Relaxed structures from a DFT study of these cases:
- an O vacancy with 2 La in place of 2 Hf beside it near the interface of orthorhombic HfO2(100) on amorphous SiO2
- an O vacancy near the interface of orthorhombic HfO2(100) on amorphous SiO2

They can include metastable forms and reference structures, such as a clean host or a free molecule. Learned potentials proposed many of the starting structures, and made any amorphous part.

A periodic cell (Hf48La2O173Si37, charge +4), relaxed in r2SCAN:
260
Lattice="11.2608 0 0 0.0512 11.2991 0 0 0 25.829" pbc="T T T"
O 11.168 10.23 0.039
O 6.708 1.118 0.12
O 2.862 6.004 0.075
O 4.918 7.685 0.249
O 0.369 6.786 0.3
O 7.248 8.87 0.273
O 2.473 10.948 0.329
O 9.274 1.962 0.351
O 4.855 4.206 0.372
Hf 2.36 1.849 0.985
Hf 9.065 4.126 0.988
Hf 1.117 5.005 1.055
Hf 3.596 9.374 1.149
Hf 11.263 8.595 1.196
Hf 6.806 10.734 1.229
Hf 5.866 2.829 1.312
Hf 4.615 5.913 1.294
Hf 10.416 0.623 1.43
Hf 8.188 7.402 1.398
O 8.75 10.726 1.737
O 4.21 1.634 1.763
O 6.556 6.211 1.85
O 10.867 3.747 1.874
O 1.88 8.456 1.851
O 2.001 3.394 2.426
O 7.638 3.357 2.417
O 5.32 10.085 2.395
O 0.933 1.108 2.453
O 9.874 7.933 2.538
O 3.088 5.592 2.55
O 8.841 5.617 2.59
O 6.455 1.059 2.687
O 4.153 7.893 2.677
O 10.995 10.206 2.674
O 0.679 6.177 2.938
O 5.246 4.098 2.967
O 7.474 8.632 3.007
O 3.015 10.695 2.983
O 9.762 1.643 3.114
Hf 4.611 0.558 3.602
Hf 0.232 2.865 3.633
Hf 7.02 5.139 3.64
Hf 2.402 7.337 3.619
Hf 9.224 9.691 3.701
Hf 7.913 1.841 4.001
Hf 3.396 4.099 3.972
Hf 10.232 6.33 4.029
Hf 5.634 8.594 3.982
Hf 1.254 10.866 3.981
O 3.46 2.003 4.418
O 10.288 4.263 4.532
O 5.783 6.532 4.472
O 1.237 8.782 4.487
O 8.041 11.083 4.508
O 0.499 1.315 5.038
O 7.255 3.594 5.037
O 5.022 10.358 5.026
O 2.73 5.838 5.06
O 9.514 8.124 5.052
O 6.134 1.33 5.242
O 1.641 3.584 5.173
O 8.41 5.853 5.22
O 10.666 10.382 5.25
O 3.913 8.086 5.277
O 4.632 4.279 5.683
O 0.15 6.565 5.735
O 6.901 8.835 5.702
O 2.434 11.065 5.713
O 9.111 2.053 5.754
Hf 2.298 1.837 6.242
Hf 9.06 4.113 6.283
Hf 4.543 6.349 6.251
Hf 0.048 8.663 6.263
Hf 6.812 10.9 6.259
Hf 10.311 0.664 6.609
Hf 5.84 2.899 6.6
Hf 1.328 5.151 6.616
Hf 8.072 7.462 6.599
Hf 3.612 9.681 6.631
O 4.135 1.716 7.087
O 6.378 6.285 7.114
O 1.879 8.546 7.133
O 8.634 10.801 7.134
O 10.874 4.005 7.194
O 0.83 1.194 7.635
O 3.104 5.698 7.636
O 9.852 8.007 7.645
O 7.617 3.467 7.702
O 5.4 10.207 7.678
O 2.015 3.405 7.786
O 8.759 5.714 7.84
O 11.001 10.239 7.85
O 6.48 1.2 7.87
O 4.224 7.984 7.903
O 5.273 4.038 8.331
O 9.722 1.758 8.425
O 0.746 6.278 8.377
O 7.474 8.516 8.389
O 3.023 10.804 8.385
Hf 4.725 0.63 8.873
Hf 0.227 2.866 8.89
Hf 6.914 5.258 8.861
Hf 2.436 7.479 8.852
Hf 9.173 9.806 8.907
Hf 3.457 4.089 9.172
Hf 10.135 6.544 9.167
Hf 1.16 10.917 9.236
Hf 7.88 1.931 9.289
Hf 5.654 8.662 9.308
O 3.631 2.071 9.688
O 5.623 6.575 9.746
O 1.211 8.801 9.745
O 7.957 11.167 9.799
O 10.489 4.496 9.979
O 2.737 5.869 10.193
O 0.594 1.349 10.252
O 1.655 3.62 10.306
O 9.507 8.245 10.253
O 7.207 3.792 10.374
O 8.397 5.995 10.372
O 4.95 10.452 10.386
O 10.6 10.478 10.425
O 6.126 1.492 10.583
O 3.845 8.152 10.643
O 9.001 2.306 11.034
O 0.041 6.795 11.016
O 6.856 8.866 11.018
O 4.534 4.241 11.078
O 2.199 10.748 11.121
Hf 1.064 5.2 11.325
Hf 8.981 4.299 11.436
Hf 11.266 8.863 11.425
Hf 4.383 6.298 11.48
La 2.523 1.727 11.637
Hf 6.807 10.917 11.607
Hf 8.091 7.503 11.851
Hf 5.961 2.995 12.018
Hf 3.593 9.689 12.062
O 6.337 6.131 12.164
La 10.176 0.829 12.284
O 10.942 3.986 12.493
O 8.477 10.88 12.535
O 1.922 8.46 12.635
O 2.36 5.753 12.803
O 9.752 8.176 12.805
O 8.795 5.711 12.985
O 6.112 1.144 13.058
O 3.539 0.315 13.19
O 7.572 3.633 13.203
O 5.433 10.087 13.155
O 11.089 10.144 13.16
O 4.379 2.994 13.349
O 4.51 7.253 13.352
O 1.82 3.087 13.571
O 7.188 7.99 13.631
Si 6.051 6.874 13.652
O 2.275 9.306 13.814
Si 5.015 0.238 13.88
Si 0.339 3.712 13.951
Si 10.195 9.107 14.055
Si 7.915 4.961 14.164
Si 3.253 3.237 14.45
Si 2.193 5.768 14.451
O 10.789 2.451 14.556
O 0.684 5.105 14.673
O 6.522 5.672 14.661
O 0.068 8.244 14.848
O 3.273 4.73 15.046
O 9.089 9.548 15.129
Si 1.603 8.531 15.18
O 2.345 7.121 15.285
O 5.007 0.5 15.492
O 8.867 4.864 15.465
O 3.011 2.102 15.559
O 0.313 0.262 15.832
Si 10.927 1.721 16.041
O 9.42 1.508 16.532
Si 4.279 1.631 16.452
O 9.343 7.319 16.482
O 1.719 9.48 16.471
O 5.134 3.021 16.552
Si 9.105 8.917 16.647
Si 9.382 5.736 16.772
O 0.522 2.719 16.974
Si 0.526 10.46 17.04
O 10.818 5.109 17.168
O 10.41 9.638 17.327
O 7.531 3.068 17.357
O 7.718 9.196 17.452
Si 6.059 3.535 17.787
O 3.826 1.217 17.95
Si 8.701 2.109 17.858
Si 11.118 3.774 18.041
O 8.56 5.46 18.106
O 6.037 5.111 18.172
O 0.851 0.018 18.361
O 9.826 2.984 18.639
O 8.102 0.881 18.693
Si 7.07 8.901 18.938
Si 7.287 5.769 19.017
O 5.616 2.698 19.092
O 0.826 4.16 19.25
O 5.472 9.086 19.244
O 7.294 7.346 19.252
Si 4.337 1.772 19.413
O 1.261 6.801 19.567
O 0.656 9.312 19.848
Si 0.427 10.893 19.868
Si 8.511 0.025 20
O 7.868 9.871 19.959
O 10.149 11.212 20.077
O 4.817 0.51 20.269
Si 1.208 5.339 20.267
O 3.323 2.608 20.388
O 7.464 5.038 20.44
Si 1.547 8.136 20.446
O 3.103 8.571 20.398
Si 4.691 8.729 20.637
O 2.688 5.095 20.836
O 1.188 0.345 21.039
O 5.103 4.31 21.245
O 8.061 0.856 21.283
O 5.284 7.383 21.329
Si 3.579 3.889 21.387
O 0.21 5.416 21.558
Si 6.608 4.564 21.72
Si 4.749 0.123 21.838
O 4.966 9.828 21.805
O 0.962 7.897 21.949
O 7.237 3.201 22.28
O 3.342 0.508 22.499
Si 1.743 0.621 22.517
Si 7.316 1.609 22.456
O 5.867 0.928 22.678
Si 0.421 6.558 22.695
O 6.535 5.711 22.874
Si 5.532 6.98 22.875
O 3.288 3.717 22.987
O 1.367 2.081 23.138
O 4.114 6.683 23.599
O 10.346 6.689 23.6
O 1.245 10.85 23.625
O 1.609 6.213 23.732
O 8.213 1.41 23.801
O 6.212 8.179 23.756
Si 2.443 2.886 24.073
Si 2.815 6.922 24.534
O 3.344 1.874 24.977
O 2.634 8.425 25.143
Si 10.167 6.423 25.191
Si 5.871 8.685 25.227
Si 1.136 11.07 25.205
Si 7.932 1.957 25.259
O 1.803 3.595 25.463
O 10.668 4.797 25.534
O 7.415 3.453 25.616
O 5.194 10.117 25.608
O 0.585 1.24 25.741
O 8.635 5.885 25.802
O 9.674 7.963 25.809

A periodic cell (Hf48La2O173Si37, charge +2), relaxed in r2SCAN:
260
Lattice="11.2608 0 0 0.0512 11.2991 0 0 0 25.829" pbc="T T T"
O 11.148 10.248 0.023
O 6.702 1.11 0.116
O 2.849 6.028 0.142
O 4.916 7.673 0.226
O 9.268 1.948 0.343
O 0.323 6.778 0.302
O 7.226 8.871 0.28
O 4.842 4.16 0.399
O 2.433 10.932 0.383
Hf 2.401 1.857 0.926
Hf 1.079 4.965 0.904
Hf 9.064 4.145 0.951
Hf 3.534 9.305 1.052
Hf 11.236 8.593 1.161
Hf 6.794 10.726 1.23
Hf 5.877 2.819 1.328
Hf 4.604 5.889 1.26
Hf 10.429 0.629 1.425
Hf 8.186 7.409 1.391
O 8.746 10.726 1.744
O 4.224 1.621 1.767
O 10.854 3.742 1.851
O 6.538 6.212 1.861
O 1.839 8.449 1.874
O 0.942 1.128 2.449
O 2.016 3.431 2.397
O 7.662 3.36 2.415
O 5.318 10.097 2.396
O 9.879 7.937 2.54
O 3.208 5.615 2.644
O 8.845 5.625 2.586
O 6.474 1.052 2.694
O 4.139 7.933 2.656
O 10.997 10.215 2.669
O 5.281 4.027 3.017
O 0.709 6.159 2.959
O 7.471 8.64 3.015
O 3.014 10.711 3.039
O 9.771 1.644 3.119
Hf 4.599 0.552 3.578
Hf 0.26 2.878 3.588
Hf 7.016 5.141 3.623
Hf 2.393 7.341 3.586
Hf 9.224 9.698 3.684
Hf 7.922 1.848 3.985
Hf 3.405 4.101 3.975
Hf 10.254 6.326 4.002
Hf 5.616 8.606 3.953
Hf 1.258 10.874 3.966
O 3.456 1.997 4.43
O 10.293 4.261 4.526
O 5.782 6.537 4.477
O 1.237 8.785 4.509
O 8.052 11.088 4.518
O 0.504 1.331 5.036
O 7.269 3.601 5.044
O 9.522 8.128 5.048
O 5.027 10.367 5.034
O 2.722 5.853 5.095
O 6.147 1.339 5.25
O 1.644 3.594 5.169
O 8.412 5.86 5.217
O 3.92 8.099 5.278
O 10.658 10.391 5.252
O 4.634 4.287 5.703
O 6.903 8.841 5.702
O 2.416 11.067 5.743
O 9.113 2.059 5.763
O 0.133 6.562 5.755
Hf 2.302 1.841 6.223
Hf 4.545 6.36 6.234
Hf 0.054 8.668 6.243
Hf 6.818 10.903 6.241
Hf 9.072 4.121 6.259
Hf 10.32 0.671 6.589
Hf 5.853 2.905 6.588
Hf 1.34 5.162 6.603
Hf 8.08 7.469 6.574
Hf 3.616 9.689 6.618
O 4.14 1.72 7.09
O 6.381 6.296 7.118
O 1.882 8.546 7.144
O 8.636 10.815 7.139
O 10.879 4.009 7.196
O 0.831 1.204 7.638
O 9.851 8.021 7.646
O 7.626 3.479 7.705
O 3.113 5.709 7.652
O 5.404 10.217 7.682
O 2.026 3.412 7.778
O 8.768 5.723 7.838
O 6.486 1.212 7.874
O 4.231 7.996 7.91
O 11.006 10.247 7.851
O 5.285 4.043 8.341
O 9.728 1.766 8.434
O 0.752 6.28 8.398
O 7.479 8.526 8.392
O 3.027 10.81 8.397
Hf 6.923 5.269 8.846
Hf 2.442 7.489 8.846
Hf 4.727 0.643 8.857
Hf 0.233 2.876 8.871
Hf 9.173 9.816 8.892
Hf 3.462 4.105 9.155
Hf 10.133 6.563 9.157
Hf 1.162 10.93 9.224
Hf 7.884 1.942 9.276
Hf 5.664 8.678 9.297
O 3.64 2.085 9.686
O 5.634 6.586 9.753
O 1.22 8.811 9.757
O 7.962 11.177 9.803
O 10.497 4.508 9.986
O 2.746 5.881 10.203
O 0.598 1.362 10.251
O 1.66 3.631 10.29
O 9.51 8.261 10.255
O 7.212 3.808 10.378
O 8.403 6.009 10.371
O 4.952 10.469 10.39
O 10.604 10.49 10.425
O 6.134 1.506 10.585
O 3.857 8.164 10.654
O 9 2.32 11.035
O 0.033 6.809 11.023
O 6.857 8.879 11.023
O 4.534 4.246 11.083
O 2.198 10.772 11.122
Hf 1.06 5.213 11.299
Hf 8.987 4.311 11.429
Hf 11.265 8.873 11.418
Hf 4.402 6.304 11.472
La 2.53 1.749 11.619
Hf 6.819 10.928 11.603
Hf 8.085 7.513 11.855
Hf 5.973 3.009 12.007
Hf 3.599 9.716 12.04
O 6.354 6.111 12.166
La 10.184 0.836 12.255
O 10.954 3.985 12.494
O 8.482 10.899 12.546
O 1.936 8.478 12.632
O 2.327 5.755 12.807
O 9.75 8.187 12.806
O 8.815 5.709 12.991
O 6.113 1.157 13.054
O 3.531 0.344 13.192
O 7.593 3.626 13.206
O 5.423 10.101 13.151
O 11.09 10.157 13.166
O 4.396 3.013 13.358
O 4.519 7.204 13.369
O 1.83 3.091 13.571
O 7.195 7.967 13.635
Si 6.067 6.85 13.658
O 2.288 9.314 13.819
Si 5.01 0.254 13.865
Si 0.349 3.714 13.949
Si 10.192 9.12 14.051
Si 7.935 4.953 14.163
Si 3.26 3.249 14.446
Si 2.184 5.771 14.449
O 10.808 2.455 14.575
O 0.683 5.097 14.695
O 6.539 5.647 14.669
O 0.066 8.258 14.848
O 3.27 4.74 15.048
O 9.086 9.543 15.137
Si 1.604 8.539 15.17
O 2.334 7.123 15.287
O 5.013 0.518 15.482
O 8.888 4.858 15.469
O 3.012 2.119 15.561
O 0.325 0.262 15.849
Si 10.938 1.721 16.055
Si 4.286 1.645 16.442
O 9.427 1.498 16.537
O 5.131 3.042 16.549
O 9.355 7.309 16.495
O 1.725 9.476 16.471
Si 9.109 8.907 16.65
Si 9.392 5.724 16.78
O 0.52 2.707 17.014
Si 0.533 10.451 17.049
O 10.825 5.097 17.191
O 7.535 3.072 17.325
O 10.416 9.627 17.326
O 7.722 9.183 17.457
Si 8.689 2.105 17.849
Si 6.069 3.544 17.778
O 3.842 1.219 17.938
Si 11.108 3.764 18.074
O 8.568 5.445 18.113
O 6.053 5.115 18.184
O 0.911 11.29 18.376
O 9.804 2.975 18.648
O 8.063 0.888 18.679
Si 7.056 8.884 18.938
Si 7.306 5.763 19.038
O 5.644 2.688 19.074
O 5.449 9.012 19.222
O 0.786 4.146 19.304
O 7.335 7.342 19.266
Si 4.367 1.759 19.403
O 1.252 6.771 19.616
O 0.644 9.292 19.873
Si 0.402 10.872 19.877
Si 8.475 0.03 19.988
O 7.801 9.891 19.96
O 10.109 11.167 20.009
O 4.868 0.488 20.23
Si 1.185 5.316 20.333
O 3.356 2.586 20.379
O 3.088 8.554 20.402
O 7.483 5.041 20.462
Si 1.532 8.117 20.484
Si 4.68 8.683 20.636
O 2.662 5.041 20.886
O 1.103 0.36 21.053
O 5.105 4.331 21.175
O 8.073 0.874 21.275
O 5.255 7.342 21.341
Si 3.603 3.858 21.402
O 0.197 5.414 21.621
Si 6.589 4.566 21.723
Si 4.75 0.091 21.8
O 4.996 9.801 21.767
O 0.957 7.889 21.984
O 7.195 3.188 22.272
O 3.318 0.447 22.39
Si 1.734 0.637 22.509
Si 7.3 1.599 22.456
O 5.858 0.898 22.652
Si 0.412 6.563 22.761
O 6.491 5.688 22.891
Si 5.485 6.962 22.905
O 3.406 3.654 23.002
O 1.411 2.123 23.077
O 4.078 6.686 23.635
O 10.32 6.717 23.625
O 1.243 10.884 23.63
O 6.201 8.168 23.747
O 8.194 1.402 23.795
O 1.594 6.226 23.798
Si 2.51 2.839 24.081
Si 2.795 6.961 24.616
O 3.304 1.736 24.936
O 2.629 8.49 25.124
Si 10.124 6.439 25.225
Si 5.864 8.687 25.22
Si 1.138 11.082 25.215
Si 7.926 1.946 25.262
O 1.858 3.584 25.432
O 10.618 4.787 25.485
O 7.415 3.445 25.601
O 5.189 10.117 25.586
O 0.579 1.251 25.741
O 8.583 5.907 25.803
O 9.631 7.994 25.808

A periodic cell (Hf48La2O173Si37, charge -3, net moment 1 μB), relaxed in r2SCAN:
260
Lattice="11.2608 0 0 0.0512 11.2991 0 0 0 25.829" pbc="T T T"
O 6.722 1.016 0.12
O 2.856 6.002 0.062
O 0.344 6.794 0.241
O 4.897 7.627 0.219
O 7.227 8.827 0.245
O 9.283 1.922 0.276
O 4.851 4.139 0.278
O 2.424 10.916 0.374
Hf 2.353 1.849 0.946
Hf 9.07 4.111 0.871
Hf 1.09 5.008 0.975
Hf 3.522 9.306 1.089
Hf 4.567 5.81 1.245
Hf 11.184 8.577 1.164
Hf 5.846 2.795 1.273
Hf 6.796 10.62 1.298
Hf 10.415 0.637 1.418
Hf 8.138 7.339 1.438
O 4.189 1.633 1.736
O 8.77 10.765 1.698
O 10.876 3.668 1.759
O 6.506 6.183 1.768
O 1.81 8.426 1.804
O 7.598 3.332 2.338
O 5.194 10.075 2.346
O 0.92 1.113 2.426
O 1.979 3.392 2.38
O 8.926 5.49 2.431
O 3.025 5.582 2.503
O 9.823 7.956 2.547
O 10.977 10.215 2.64
O 6.42 1.013 2.665
O 4.074 7.884 2.667
O 5.188 4.129 2.859
O 0.605 6.167 2.875
O 7.377 8.892 2.861
O 2.954 10.703 2.988
O 9.731 1.655 3.072
Hf 4.551 0.546 3.568
Hf 0.196 2.883 3.58
Hf 7.034 5.206 3.556
Hf 2.295 7.323 3.558
Hf 9.197 9.731 3.671
Hf 3.352 4.101 3.913
Hf 5.576 8.591 3.947
Hf 7.865 1.866 3.953
Hf 10.108 6.349 3.975
Hf 1.223 10.877 3.968
O 3.413 2.015 4.36
O 5.73 6.534 4.425
O 1.195 8.794 4.448
O 10.232 4.253 4.458
O 8.039 11.123 4.482
O 0.452 1.336 4.996
O 7.211 3.613 4.965
O 2.677 5.848 5
O 9.44 8.159 5.027
O 4.989 10.353 4.96
O 1.6 3.599 5.111
O 6.092 1.339 5.178
O 8.388 5.844 5.212
O 10.633 10.393 5.221
O 3.916 8.085 5.306
O 4.593 4.294 5.586
O 0.095 6.586 5.631
O 6.887 8.847 5.62
O 9.061 2.054 5.701
O 2.408 11.089 5.684
Hf 2.25 1.859 6.215
Hf 9.008 4.106 6.242
Hf 4.504 6.319 6.203
Hf 11.242 8.666 6.239
Hf 6.78 10.911 6.213
Hf 5.791 2.914 6.533
Hf 1.259 5.179 6.547
Hf 10.268 0.678 6.594
Hf 8.022 7.494 6.598
Hf 3.566 9.691 6.622
O 4.097 1.74 6.993
O 1.825 8.562 7.046
O 10.832 4.018 7.095
O 6.31 6.353 7.082
O 8.595 10.799 7.106
O 5.348 10.228 7.549
O 0.792 1.208 7.584
O 7.549 3.476 7.607
O 3.027 5.737 7.568
O 9.798 8.007 7.62
O 1.958 3.448 7.724
O 6.447 1.206 7.779
O 8.683 5.716 7.811
O 10.962 10.256 7.811
O 4.115 8.049 8.014
O 5.171 4.127 8.173
O 0.652 6.349 8.241
O 2.971 10.837 8.343
O 9.683 1.802 8.352
O 7.404 8.524 8.366
Hf 4.712 0.61 8.814
Hf 6.85 5.279 8.831
Hf 2.295 7.478 8.79
Hf 0.179 2.935 8.867
Hf 9.158 9.792 8.914
Hf 3.404 4.155 9.132
Hf 7.822 1.934 9.227
Hf 10.041 6.487 9.202
Hf 1.118 10.952 9.232
Hf 5.604 8.603 9.399
O 3.63 2.109 9.572
O 1.17 8.854 9.646
O 10.621 4.57 9.825
O 5.542 6.516 9.79
O 8.011 11.192 9.78
O 6.912 3.712 10.127
O 0.544 1.406 10.202
O 1.671 3.645 10.248
O 2.663 5.976 10.184
O 9.428 8.23 10.245
O 5.059 10.413 10.173
O 6.097 1.355 10.443
O 8.304 5.928 10.403
O 10.583 10.494 10.38
O 8.931 2.466 10.907
O 11.211 6.806 10.949
O 4.316 4.256 11.031
O 4.016 8.201 11.008
O 6.89 8.804 11.053
O 2.141 10.793 11.125
Hf 0.945 5.187 11.266
Hf 0.051 8.846 11.425
La 2.532 1.77 11.582
Hf 4.313 6.276 11.592
Hf 6.709 10.849 11.568
Hf 8.242 4.161 11.712
Hf 5.652 2.849 11.815
Hf 8.148 7.464 11.919
La 10.049 0.9 12.144
O 6.386 5.868 12.195
O 11.091 3.886 12.443
O 1.675 8.39 12.384
Hf 3.211 9.617 12.41
O 8.389 10.916 12.505
O 2.294 5.753 12.816
O 9.808 8.238 12.88
O 6.017 1.114 12.974
O 8.837 5.751 13.075
O 5.315 10.078 13.122
O 11.047 10.335 13.159
O 3.436 0.434 13.255
O 4.569 3.188 13.532
O 1.973 3.103 13.592
O 4.581 6.794 13.588
O 7.135 7.819 13.647
O 8.312 3.451 13.702
Si 6.164 6.551 13.724
Si 4.935 0.227 13.827
Si 0.461 3.681 13.891
Si 10.286 9.241 14.069
Si 8.278 4.906 14.379
O 2.804 9.513 14.428
Si 3.342 3.344 14.5
Si 2.158 5.823 14.464
O 10.999 2.389 14.558
O 0.678 5.061 14.692
O 6.784 5.471 14.795
O 0.199 8.587 14.961
O 3.219 4.805 15.153
O 9.105 9.544 15.157
Si 1.788 8.694 15.315
O 2.214 7.13 15.371
O 5.059 0.526 15.462
O 3.112 2.22 15.644
O 9.201 5.047 15.694
O 0.518 0.267 15.942
Si 11.132 1.734 16.036
Si 4.398 1.666 16.421
O 9.615 1.543 16.541
O 5.317 3.017 16.593
Si 9.16 9.012 16.688
O 9.579 7.449 16.762
O 1.687 9.371 16.836
O 0.667 2.775 16.998
Si 9.658 5.867 16.994
Si 0.565 10.48 17.165
O 7.726 3.094 17.416
O 11.081 5.228 17.427
O 7.712 9.201 17.447
O 10.332 9.863 17.431
Si 6.237 3.524 17.812
O 3.959 1.253 17.943
Si 8.903 2.118 17.86
Si 0.049 3.781 18.116
O 6.232 5.098 18.226
O 8.787 5.51 18.295
O 0.78 0.118 18.481
O 8.305 0.866 18.668
O 10 2.987 18.686
Si 7.068 8.896 18.918
O 5.784 2.682 19.121
Si 7.443 5.782 19.099
O 5.46 9.004 19.221
O 7.37 7.367 19.288
Si 4.467 1.786 19.4
O 0.992 4.072 19.381
O 1.353 6.756 19.632
O 0.75 9.32 19.833
O 7.784 9.919 19.949
Si 8.529 0.017 20.016
Si 0.417 10.884 19.953
O 4.903 0.491 20.232
O 10.125 11.041 20.276
O 3.464 2.624 20.385
Si 1.289 5.306 20.368
O 7.575 5.091 20.547
Si 1.574 8.122 20.484
O 3.136 8.546 20.482
Si 4.732 8.683 20.656
O 2.751 5.073 20.978
O 1.144 0.388 21.093
O 8.017 0.925 21.22
O 5.189 4.345 21.208
O 5.33 7.346 21.341
Si 3.689 3.865 21.449
O 0.231 5.419 21.596
Si 4.779 0.103 21.801
Si 6.661 4.591 21.779
O 5.069 9.817 21.765
O 0.898 7.918 21.943
O 7.267 3.21 22.322
O 3.346 0.423 22.394
Si 1.77 0.657 22.549
Si 7.314 1.613 22.464
O 5.852 0.954 22.65
Si 0.406 6.579 22.743
O 6.536 5.708 22.939
Si 5.508 6.967 22.918
O 3.487 3.626 23.036
O 1.462 2.155 23.075
O 4.083 6.667 23.578
O 10.314 6.719 23.596
O 1.255 10.889 23.627
O 1.621 6.252 23.724
O 6.184 8.187 23.744
O 8.202 1.325 23.777
Si 2.551 2.848 24.125
Si 2.809 6.973 24.584
O 3.308 1.705 24.94
O 2.661 8.501 25.054
Si 10.114 6.434 25.215
Si 5.845 8.658 25.242
Si 1.133 11.057 25.221
Si 7.912 1.866 25.258
O 7.389 3.371 25.525
O 1.878 3.583 25.45
O 10.637 4.802 25.46
O 5.17 10.084 25.59
O 0.572 1.234 25.704
O 8.564 5.883 25.721
O 9.62 7.965 25.812
O 11.139 10.218 25.819
